DFT results

## diamond cubic silicon, magnesium interstitial (Mg_i), most stable configuration on the diffusion path
r²SCAN results
remark: this method missed its lab check
relaxation volume for q = +2, EF at the VBM: 14.1 Å³
relaxation volume (charge state +2, electron reservoir at the CBM): 8.4 Å³

## aqueous cleavage of the Si-N bond of Si(NH2)2(OH)-NHSiH3 (a cluster model of silicon nitride) by NH2OH (by its O), associative pathway, 3 additional explicit waters, etchant concentration 1 mol/L
ωB97M-V/SMD//B3LYP-D4 results
remark: this method missed its lab check
relative electronic energy of the pre-reactive complex (separated reactants set to zero): -36.1 kJ mol⁻¹
ΔE‡_el (separated reactants → TS1, Si-O bond formation): -7.5 kJ mol⁻¹
ΔE_elec of the first intermediate (adduct) vs. separated reactants: -47.2 kJ mol⁻¹
ΔE(TS2, H transfer) relative to separated reactants: -43.6 kJ mol⁻¹
relative electronic energy of the second intermediate (adduct, separated reactants set to zero): -79.1 kJ mol⁻¹
ΔE(TS3) vs. separated reactants (2 H transfers): -6.5 kJ mol⁻¹

## zinc-blende gallium arsenide, substitutional chromium on the gallium site (CrGa), total magnetization (μB): 2 for q = +1, 3 for q = 0
DD-r2SCAN results
remark: may be a broken-symmetry spin state; such values missed their lab check
reorganisation energy λ for q = +1, starting at the q = 0 equilibrium geometry: 0.13 eV
Huang–Rhys factor for lattice relaxation after the charge-state change 0 → +1, evaluated in charge state +1: 9.8
effective vibrational energy ħΩ of the charge +1 state along the +1/0 configuration coordinate: 12 meV
reorganisation energy λ for q = 0, starting at the q = +1 equilibrium geometry: 0.14 eV
Huang–Rhys factor for lattice relaxation after the charge-state change +1 → 0, evaluated in charge state 0: 10
effective vibrational energy ħΩ of the charge 0 state along the +1/0 configuration coordinate: 13 meV

## (1,3-cyclohexadiene)(methylcyclopentadienyl)iridium adsorbed on bare Cu(111), associative (non-dissociative) adsorption at 0.67 nm⁻²
r2SCAN+rVV10 results
Bader charge on the adsorbate (net, positive for electron loss): 0.06 e
adsorbate-induced work-function shift, Δφ: -0.75 eV

## IGZO (P2/m, #10), aluminum-oxygen pair (Al_Ga–O_i), Ga and Zn ordered in rows, charge -2, atom: Ga with 5 O at 1.87 to 1.97 Å, 1.9 Å from the defect
r2SCAN ΔSCF results
remark: such values missed their lab check, which had only other elements
Ga 2p core-electron binding energy shift (ΔCEBE) relative to the pristine lattice: -1.06 eV
Ga 2p BE shift due to initial-state effects, relative to the perfect lattice: -1.04 eV
final-state term of the Ga 2p CLS (referenced to the defect-free bulk): -0.02 eV

## freestanding (101)-oriented tetragonal HfO2 (P42/nmc) thin film with a thickness of 6 cation layers, indexed on a 3.6 × 3.6 × 5.2 Å cell, bare, doped with 1 Si for Hf per 45 Å² cell, dopants in the outermost cation layer
LDA on r2SCAN+rVV10 geometries results
remark: not checked against measurements; the doped film is only metastable
dissolution energy of SiO2 (α-cristobalite) with formation of monoclinic HfO2: 0.685 eV per Si
ΔE_vac(doped) − ΔE_vac(undoped) with ΔE_vac taken as dopant-side face minus far face: 0.12 eV

## monoclinic gallium oxide, vacant Ga lattice site, octahedral Ga site, -3 charge state
HSE06 results
remark: a lower structure may have been missed; this charge state may not be the stable one
shortest vacancy–O distance: 2.02 Å
distance of the 2nd closest O atom from the vacancy site: 2.23 Å
distance from the vacancy site to the 3rd–4th closest O atoms: 2.25 Å
distance from the vacancy to the 5th to 6th nearest O atoms: 2.31 Å

## Ir(C2H4)F5 on the (111) surface of iridium
optB88-vdW//rev-vdW-DF2 results
remark: the same calculation in rev-vdW-DF2 missed its lab check
E_form using solid Ir and CH4, HF and H2 gases as references: 3.34 eV

## step SiI3N(C(CH3)(NCH(CH3)2))(CH(CH3)2)(ad) → MeC(NiPr)2(ad) + SiI3(ad) at the Ni-terminated (100) face of δ-phase Ni2Si (axis convention b < a < c), iPr-amd: N,N'-diisopropylacetamidinate
harmonic transition-state theory on RPBE//rev-vdW-DF2 results
remark: a lower, chelated state may have been missed; the path may rise further; only an estimate, as no saddle converged; further bonds break past the saddle; the reactant is unbound in this method, so this means little
log10(k1/s⁻¹), forward step, T = 200 °C: 11.9
log10(k1/s⁻¹), forward step, T = 300 °C: 11.9
log10(k1/s⁻¹), forward step, T = 400 °C: 12.0

## Cl-covered Ta(110) (0.8 Cl atoms per nm² on the terrace), etch step *TaCl3 + *Cl → TaCl4(g) (the Ta is an adatom, and takes Cl from the terrace), surface unit cell of 1.23 nm²
RPBE//r2SCAN+rVV10 results
remark: not checked against measurements; the open-shell product is less sure
reaction energy to the separated products: 3.11 eV

## polar orthorhombic (Pca21) ZrO2, biaxially strained (+2%) (011) film, monodomain state, direction 1 the long axis and direction 3 the polar axis, with P measured from fluorite
LDA results
remark: not checked against measurements
elastic constant C11: 331 GPa
elastic constant C22: 361 GPa
elastic constant C33: 357 GPa
elastic constant C23: 116 GPa
elastic constant C13: 97 GPa
elastic constant C12: 127 GPa

## a-Si3N4 with 4.3 NH2/nm² and 4.3 NH/nm², reaction [C2H3O2]* + MoO2Cl2 → Cl* + [C2H3O2]MoO2Cl at a full inhibitor layer of acetic acid (bound by AcOH + NH2* → C2H3O2* + NH3; 4.3 per nm²), 1.16 nm² surface unit cell
rev-vdW-DF2//r2SCAN+rVV10 results
remark: not checked against measurements; its edge-sharing tetrahedra may be unusually reactive; one patch of a glass that a learned potential made; the slab has a lower form
reaction energy between isolated reactants and isolated products: 0.38 eV

## aqueous cleavage of the Si-O bond of Si(OSi(OH)3)(OH)2-OSi(OH)3 (a cluster model of SiO2) by HF, associative pathway, 3 additional explicit waters, etchant concentration 1 mol/L
r2SCAN-D4/SMD//B3LYP-D4 results
remark: this method missed its lab check; the change with temperature is unreliable
log10 k (Eyring, per bond, k in s⁻¹, 80 °C, 1 M etchant): 4.9

## single CO molecule on pristine free-standing 2D SiO2 (hexagonal bilayer), in its well within the opening
r2SCAN+rVV10 results
centre-of-mass distance to the sheet's mid-plane: 0.31 Å
acute angle between the line from the molecule's O to its C and the sheet's normal: 1 degrees
charge carried by the molecule according to Bader partitioning: -0.03 e
shortest distance from the molecule's O to the sheet's O: 2.96 Å
minimum molecule–sheet distance d(O_mol–Si_sheet): 3.15 Å
O-C bond length in the molecule: 1.137 Å

## zinc-blende gallium phosphide (F-43m, #216), substitutional tin on the phosphorus site (SnP), q = -1, no scattering by free electrons or holes
PBEsol (partly with r2SCAN force constants) + T-matrix and Boltzmann transport results
remark: the same calculation in r2SCAN missed its lab check on dopants that give free carriers; the defect's scattering is probably a little low
lattice thermal conductivity (LTC) with 1 × 10^17 defects/cm^3 at T = 300 K: 95.9 W/mK
lattice thermal conductivity (LTC) with 1 × 10^18 defects/cm^3 at T = 300 K: 89.0 W/mK
phonon thermal conductivity at 300 K and a defect density of 1 × 10¹⁹ cm⁻³: 65.7 W/mK
lattice thermal conductivity κL (300 K, 1e20 defects/cm³): 35.9 W/mK
lattice thermal conductivity (LTC) with 1 × 10^21 defects/cm^3 at T = 300 K: 15.9 W/mK

## a-InGaZnO (In:Ga:Zn = 5:1:6), In atom (bonded to 5 O; 3.09 Å from the defect) at interstitial H (charge +1; as a hydroxyl; nearest metals Zn at 2.4 Å, Zn at 2.4 Å, In at 2.5 Å, Zn at 2.8 Å and In at 2.9 Å)
LAK on r2SCAN geometries results
remark: such values missed their lab check, which had only other elements; a learned potential made the glass; the sign means little, as η is near 1
¹¹⁵In quadrupolar coupling constant C_Q: 137 MHz

## dissociation of adsorbed SiCl3 into adsorbed SiCl2 and Cl on Rh(211)
harmonic transition-state theory on optB88-vdW//rev-vdW-DF2 results
remark: the same calculation in rev-vdW-DF2 missed its lab check on barriers; no saddle was found on the path
log10(k1/s⁻¹), forward step, T = 200 °C: 12.2
log10(k1/s⁻¹), forward step, T = 300 °C: 12.5
log10(k1/s⁻¹), forward step, T = 400 °C: 12.6
log10 kb (s⁻¹ per site, unit coverages) at 300 °C: 3.2

## aqueous cleavage of the Hf-O bond of Hf(OH)3-OAl(OH)2(H2O) (a cluster model of doped or mixed HfO2) by HF, with 3 extra explicit water molecules and 1 M etchant, route where the new group first attaches to the metal
ωB97M-V/SMD//B3LYP-D4 results
remark: this method missed its lab check; the metal has fewer neighbors than in many solids, so may react far more easily than its film; the metal may hold too few waters; ωB97M-V's barriers on metals are below measured ones; forms with a further bridge, which can be much lower, were left out
Gibbs free energy of activation ΔG‡ at 25 °C for the greatest climb from the reactants or any previously reached minimum: 51.7 kJ mol⁻¹
log10 k (Eyring, per bond, k in s⁻¹, 25 °C, 1 M etchant): 3.7

## 5-layer stack of WSe2 in AbA BcB CaC BcB CaC stacking, registry given bottom first, anions in caps
LDA results
remark: not checked against measurements; the LDA lacks long-range dispersion
interlayer binding energy Eb per interface: 12.44 meV Å⁻²

## BuNH2 adsorbed on amorphous Al2O3 with 7.2 OH per nm², associative (non-dissociative) adsorption at 0.90 nm⁻²
RPBE-D3//r2SCAN+rVV10 results
remark: not checked against measurements; one small patch, and a learned potential made the glass; the surface is metastable, as it has a lower form
E_ads (negative for stable adsorption): -1.61 eV

## reaction BN(C(CH3)(NCH(CH3)2))(CH(CH3)2)* → iPr-amd* + B* on Co(0001), iPr-amd: N,N'-diisopropylacetamidinate
harmonic transition-state theory on optB88-vdW//rev-vdW-DF2 results
remark: the same calculation in rev-vdW-DF2 missed its lab check on barriers
log10(k1/s⁻¹), forward step, T = 200 °C: -5.2
log10(k1/s⁻¹), forward step, T = 300 °C: -2.1
log10(k1/s⁻¹), forward step, T = 400 °C: 0.2
log10 kb (s⁻¹ per site, unit coverages) at 300 °C: 9.0

## gaseous Co(EtCp)H, name: (ethylcyclopentadienyl)hydridocobalt
ωB97M-V//ωB97X-D3(BJ) results
remark: not checked against measurements; spin-contaminated
ionization energy without geometry relaxation: 8.10 eV

## BH2OC(CH3)(CHC(CH3)(O))* → acac* + BH2* on Ni(111), acac: acetylacetonate
RPBE//rev-vdW-DF2 results
remark: not checked against measurements
energy change of the surface reaction, each species adsorbed on its own: 0.18 eV

## the gas-phase reaction WF6 + Si(OH)2(OSiH3)2 → W(OSi(OH)(OSiH3)2)F5 + HF, second reactant: a molecular model of a geminal silanol; surface modeled: silica
ωB97M-V//ωB97X-D3(BJ) results
remark: not checked against measurements
enthalpy of activation at 298 K (singlet pathway, from separated reactants): 51.8 kJ mol⁻¹